{"formula": "clean (001)-oriented monoclinic HfO2 surface", "case": "Cl atom (bonded to Si, and to Hf of the surface) of intact adsorbed SiMe3Cl, areal coverage of 0.95 per square nanometer", "xc": "r²SCAN+rVV10", "remark": "the surface is metastable, as it has a lower form; at best metastable, as a reacted form is lower; a bond of the surface opens", "bond length Cl-Si [Å]": 2.19, "bond length Cl-Hf (to the surface) [Å]": 2.62, "height above the adsorbate-free surface's top heavy atom [Å]": 1.1}